Computed values

We ran the study of a defect (r2SCAN+rVV10, against HSE06's band edges) on Sn substituting for Te in Zn₅Te₄Se (P3m1) and found that its formation energy of the defect with the Fermi level at mid-gap, under growth conditions that favour it is 1.91 eV.
When a C interstitial defect in MgHg₂S₃ (Imm2) is calculated with the study of a defect (r2SCAN+rVV10, against HSE06's band edges, with one trapped carrier's self-interaction removed), the formation energy of the defect with the Fermi level at mid-gap, under growth conditions that favour it is 3.32 eV and the formation energy of the interstitial with the Fermi level at midgap, referenced to the pure element is 3.32 eV.
We ran the study of a defect (r2SCAN, against HSE06's band edges) on a Fe interstitial defect in CuGe₁₂Si₁₆P₃ (P1) and found that its formation energy of the defect with the Fermi level at mid-gap, under growth conditions that favour it is 2.25 eV and its formation energy of the interstitial with the Fermi level at midgap, referenced to the pure element is 1.40 eV.
We ran the study of a defect (r2SCAN+rVV10, against HSE06's band edges, with one trapped carrier's self-interaction removed) on a K interstitial defect in Sn(SCN)F (Pnma) and found that its formation energy of the defect with the Fermi level at mid-gap, under growth conditions that favour it is 1.75 eV and its formation energy of the interstitial with the Fermi level at midgap, referenced to the pure element is -1.46 eV.